First-principles data

Boltzmann equation in r²SCAN+rVV10 gives NiAs-type MgS [P63/mmc] a share of the lattice thermal conductivity that is tunnelling between modes at 300 K by the Boltzmann equation in r2SCAN of 2.45 %, a ratio of the best direction's lattice thermal conductivity to the worst's at 300 K by the Boltzmann equation in r2SCAN of 1.16, a lattice thermal conductivity in r2SCAN with dispersion forces at 300 K in the worst direction of 9.80 W/(m K), a mean width of the phonons, as a share of their frequency, at 300 K by the Boltzmann equation in r2SCAN of 1.45 % and a mean lattice thermal conductivity at 300 K by the Boltzmann equation in r2SCAN of 10.29 W/(m K).